DFT results

compound & theory & remark & result \\
\hline
gas-phase abstraction from MoCl₄ by SiCl₃ to form MoCl₃ and SiCl₄ & PW6B95-D3(BJ)//ωB97X-D3(BJ) & the same calculation in ωB97M-V missed its lab check on activation energies & activation enthalpy ΔH‡ at 298 K (quartet pathway, relative to isolated reactants) -21.1 kJ mol⁻¹ \\
SiH₃N(CH₃)₂ + PH₃ → PH₂SiH₃ + HN(CH₃)₂ (gas-phase protonolysis) & PBE0-D3(BJ)//ωB97X-D3(BJ) & the same calculation in ωB97M-V missed its lab check on activation energies & enthalpic barrier at 298 K from infinitely separated reactants along the singlet reaction path 113.0 kJ mol⁻¹ \\